Simulation summary

We ran rev-vdW-DF2 on r2SCAN+rVV10 geometries on the reaction Sn-O + H2O → Sn-OH + H-O of one molecule with one Sn-O bond in vitreous SnO2 (one bond chosen as representative, 2.04 Å long, coordination 7 O at the attacked Sn and 3 Sn at the leaving O, angles to the bond at that O 109° and 133°) (remark: the same calculation in r2SCAN+rVV10 missed its lab check on reaction energies; a learned potential made the glass; other bonds change too; the search is unsure in glasses with a metal) and found that its reaction energy relative to the gas-phase molecule and the pristine glass (negative = exothermic) is 1.30 eV.
When substitutional carbon on the oxygen site neighboring substitutional niobium on the zirconium site in monoclinic ZrO2 (charge -1, on the O site with 4 Zr at 2.15 to 2.27 Å, atom: Nb with 1 C at 1.93 Å and 6 O at 2.03 to 2.28 Å, part of the defect) is calculated with r²SCAN, the ground-state Bader charge of Nb is 2.49 e.